Calculated properties

1. cubic HfZrCr4 [F-43m, #216], Ti at the Hf position, substitution level 1/4: BLYP substitution energy 0.0 eV
2. tetragonal FeCoPd2P2 [P-4m2, #115], Li at the Pd position, substitution level 1/8: DFT-PBEsol substitution energy -0.3 eV